DFT results

melt-quenched amorphous InGaZnO₄ (quench rate 270 K/ps), Ga atom (bonded to 4 O; 3.35 Å from the defect) at interstitial H (charge -1; as a hydroxyl; nearest metals Ga at 2.6 Å, Zn at 2.6 Å, Ga at 2.7 Å, Zn at 2.7 Å and In at 3.0 Å)
functional: HSE06 on r²SCAN geometries
remark: such values missed their lab check; a learned potential made the glass; it may ionize in a larger cell; metals trap two of the electrons, and in HSE06 such forms are almost never as stable as charge +1; includes a lasting rearrangement of the glass
quadrupole coupling C_Q of ⁷¹Ga: 13.7 MHz